First-principles data

According to r²SCAN ΔSCF on r²SCAN+rVV10 geometries, a surface W atom (bonded to H and 10 W, and to C of the adsorbate; level with the adsorbate-free surface's top heavy atom; one of 4 alike) beside reacted HfCp2Me2 (split into C10H10Hf (on W) and 2 × CH3 (on W)) on bare W(110) (coverage 0.88 per nm²) (remark: its lab check passed, but had no case like this; other products may be lower) has an EB(W 4f7/2) (EF = 0, calibrated to one experimental line) of 31.20 eV, a ΔEB(W 4f7/2) relative to the substrate line of -0.19 eV, a W 4f7/2 initial-state shift vs. the substrate line of -0.08 eV and a W 4f7/2 XPS shift due to final-state effects, measured from the substrate's own peak of -0.11 eV.